Compound; Case; Method; Remark; Result
amorphous indium gallium zinc oxide with an atomic ratio of In:Ga:Zn = 5:1:3; "Zn atom (neighbours O at 1.94, 1.95 and 1.97 Å; H at 1.66 Å; nearest metal Zn at 2.77 Å; 1.66 Å from the defect) at an O vacancy holding two H (charge 0; as two H on metals; the missing O was bonded to 2 In and 2 Zn; nearest metals In at 2.1 Å, Zn at 2.3 Å, In at 2.4 Å, Zn at 2.6 Å and Zn at 3.7 Å)"; r2SCAN ΔSCF; "not checked against measurements; a learned potential made the glass"; zinc 2p core-level binding energy minus its mean value in the film without defects 0.28 eV
In-Zn-O in the amorphous phase (In:Zn at. ratio 1:3); "Zn atom (neighbours O at 2.04, 2.07, 2.09, 2.12 and 2.12 Å; nearest metal Zn at 2.99 Å), melt-quench model no. 7, without defects"; r2SCAN ΔSCF; "not checked against measurements; a learned potential made the glass"; zinc 2p core-level binding energy minus its mean value in the film without defects -0.03 eV
In-Zn-O in the amorphous phase (In:Zn at. ratio 1:5); "Zn atom (neighbours O at 1.86, 1.87 and 1.92 Å; nearest metal Zn at 2.75 Å; 2.21 Å from the defect) at an O vacancy (charge +2; the missing O was bonded to 4 Zn; nearest metals Zn at 2.2 Å, Zn at 2.2 Å, Zn at 2.3 Å, Zn at 2.6 Å and In at 2.9 Å)"; HSE06 ΔSCF on r2SCAN geometries; "not checked against measurements; a learned potential made the glass; without the cell's charged background, about 0.2 eV higher per unit of positive charge"; zinc 2p core-level binding energy minus its mean value in the film without defects 0.76 eV
amorphous Al2O3 on amorphous InGa3Zn2O8; "Zn atom (bonded to 5 O at 2.00 to 2.27 Å; bonded to the added O; 5.8 Å into the amorphous InGa3Zn2O8 from the interface) at interstitial O (charge 0; 6.4 Å into the amorphous InGa3Zn2O8 from the interface) in a stack"; PBEsol ΔSCF on HSE06 geometries; "atoms' shifts narrowly missed their lab check; one small model of the interface; includes a wider rearrangement of the stack; atoms move off their sites"; "Zn 2p chemical shift from the average binding energy in the bulk-like region of the amorphous InGa₃Zn₂O₈ in the absence of the defect 0.19 eV; Zn 2p initial-state shift with respect to the average binding energy in the interior of the amorphous InGa₃Zn₂O₈ without the defect 0.12 eV; ΔBE(Zn 2p), final-state component, w.r.t. avg. BE inside defect-free a-InGa₃Zn₂O₈ 0.07 eV"